Task: estimate the HSE06 result for the (001) surface plane of orthorhombic W2MoSi6 (tungsten molybdenum silicide) in C222 (6.6 Å film).
Answer: work function 4.36 eV

Q: What does PBEsol give for monoclinic VTiGe2Si2 (100) in C2 (6.3 Å film)?
A: The work function is 4.32 eV.